Computed values

Hf3Pb (space group Pm-3m, #221) / DFT (r2SCAN) / V/N: 22.1 Å³/atom
magnesium hafnate (space group R-3, #148) / DFT (r2SCAN) / V/N: 11.5 Å³/atom
Ba4Ga6Al8SiGe (space group I-42m) / DFT (r2SCAN) / V/N: 22.6 Å³/atom
Ba6Sc3AlO12 (space group Amm2, #38) / DFT (PBEsol) / V/N: 16.0 Å³/atom